DFT (PBEsol) predicts that substitutional Sb (Mo site) at the 1/2⟨111⟩ dislocation of screw character in molybdenum (#229) (Burgers vector 1/2⟨111⟩, line along ⟨111⟩, one defect per 8.1 Å of line) has a dNN(Sb) in the bulk of 2.76 Å and a Löwdin charge of Sb in the bulk of 0.04 e.
r2SCAN meta-GGA predicts that antimony interstitial in hydrogenated SiCN glass, 39 at.% hydrogen (charge +2, mean over cells' lowest sites) (remark: this method missed its lab check; the glass is a bond-switching model) has a nearest-neighbor distance of Sb of 2.20 Å.
DFT (PBEsol) gives Sb_Ru at an edge ⟨a⟩ dislocation with a prismatic glide plane in elemental ruthenium (#194) (Burgers vector 1/3⟨11-20⟩, line along [0001], glide plane (1-100), one defect per 8.5 Å of line) a distance between Sb and its closest neighboring atom at the core of 2.63 Å, a Loewdin partial charge of the antimony atom at the dislocation core of 0.03 e, a core-centre distance of the minimum-energy site of 1.7 Å and an excess Voronoi volume of the lowest-energy site, evaluated in the undecorated dislocation core of 21.2 %.
r2SCAN meta-GGA gives Sb substituting for Si at the 30° Shockley partial in elemental silicon (#227) (Burgers vector 1/6⟨112⟩, line along ⟨110⟩, glide plane (111), core structure: glide set, with its core atoms paired along the line, one defect per 15.4 Å of line) a nearest-neighbor distance of Sb in bulk, q = +1 of 2.56 Å and a Löwdin charge of Sb in the bulk, charge state +1 of 0.34 e.
DFT (PBEsol) predicts that substitutional Sb (W site) at the 1/2⟨111⟩ dislocation of screw character in wolfram (#229) (Burgers vector 1/2⟨111⟩, line along ⟨111⟩, one defect per 8.2 Å of line) has a dNN(Sb) in the bulk of 2.78 Å and a Löwdin charge of Sb in the bulk of 0.13 e.
DFT (PBEsol) predicts that antimony replacing copper at the pure edge (1/2)⟨110⟩ dislocation in copper (#225) (Burgers vector 1/2⟨110⟩, line along ⟨112⟩, glide plane (111), one defect per 8.7 Å of line) has a dNN(Sb) in the bulk of 2.61 Å and a Löwdin charge of Sb in the bulk of -0.72 e.
r2SCAN meta-GGA predicts that an added Sb atom in a-SiN:H (H content 20 at.%) (charge +2, mean over cells' lowest sites) (remark: this method missed its lab check; the glass is a bond-switching model; the guest binds to a flaw of the glass in some cells) has a nearest-neighbor distance of Sb of 2.06 Å.
r2SCAN meta-GGA gives Te-site Sb at a perfect (undissociated) screw dislocation in cadmium(II) telluride (#216) (Burgers vector 1/2⟨110⟩, line along ⟨110⟩, core structure: shuffle set, in the middle of a six-membered ring, one defect per 18.5 Å of line) a dNN(Sb) at the dislocation core, q = +1 of 2.74 Å, a Löwdin charge on Sb at the dislocation core in charge state +1 of -0.77 e, a distance of the lowest-energy site from the dislocation core centre, charge state +1 of 2.3 Å and an excess Voronoi cell volume in the defect-free core at its preferred segregation site (charge state +1) of -1.4 %.
r2SCAN meta-GGA predicts that an extra Sb atom in amorphous Si2N2O (charge +3, mean over cells' lowest sites) (remark: this method missed its lab check; a learned potential made the glass; the guest binds to a flaw of the glass in some cells) has a nearest-neighbor distance of Sb of 1.99 Å.
r2SCAN meta-GGA gives an extra antimony atom in organosilicate glass (SiCOH) in which every Si bears one methyl group (charge +2, mean over cells' lowest sites) (remark: this method missed its lab check; the glass is a bond-switching model) a nearest-neighbor distance of Sb of 2.23 Å.